Zn2SnO4 (P4122) with Ta on 6.25% of the Zn sites (1.5×10²¹ cm⁻³), periodic array of neutral dopants, site beside 6 O, at the undoped r2SCAN lattice, site symmetry 1, no spin-orbit coupling; HSE06 on r²SCAN geometries (remark: not checked against measurements); centroid of the majority-spin Ta d resonance in the conduction band, measured from the valence band maximum: 6.47 eV; bottom of the majority-spin Ta d level in the conduction band, above the valence band edge: 6.34 eV; upper band edge of the majority-channel Ta d states in the conduction band relative to the VBM: 6.66 eV; fractional occupation of the majority-spin Ta d level in the CB: 0.0 %; tantalum share of the majority-spin Ta d band in the conduction band: 42 %